Computed values

formula & functional & remark & result \\
\hline
Al(111)/Ta-terminated tungsten carbide-structured TaN(0001) & r2SCAN+rVV10 & this method failed its lab check & work of separation 4.40 J/m²; work of adhesion (at most twice the metal's surface energy) 2.06 J/m²; contact angle 0 degrees \\
Pm-3m TmTl(100) on Ibam Ba2ZnBi2(010) & r2SCAN+rVV10 & this method failed a lab check: work of separation & work of separation 1.57 J/m² \\
cubic La$_2$O$_3$(110) on top of orthorhombic Sc$_2$Se$_3$(001) & r2SCAN+rVV10 & - & work of separation 1.24 J/m²; shortest distance across 1.92 Å; interface dipole -2.22 eV \\
orthorhombic SrV$_2$O$_6$(100) on top of rhombohedral Sr$_2$NI(0001) & r2SCAN+rVV10 & - & work of separation 0.55 J/m²; shortest distance across 2.46 Å; interface dipole 0.76 eV \\